ferroelectric LiTaO3 in R3c, (11-20) surface, 10.4 Å film
functional: DFT (LDA)
ionization energy: 7.00 eV